First-principles data

Task: estimate the r2SCAN+rVV10 result for a neutral C atom on As's site in clean β2(2×4)-reconstructed InAs(001) (surface supercell of 2.96 nm²) (remark: this method missed its lab check; a carrier lies partly on the slab's underside; may include the trapping of the dopant's carrier).
Answer: segregation energy from the seventh atomic layer to the top atomic layer (negative if favourable) -0.06 eV, segregation energy from the seventh atomic layer to the third atomic layer (a fourfold site) (negative if favourable) -0.28 eV, segregation energy from the seventh atomic layer to the third atomic layer (a threefold site next to one anion) (negative if favourable) -0.06 eV and segregation energy from the seventh atomic layer to the fifth atomic layer (negative if favourable) -0.15 eV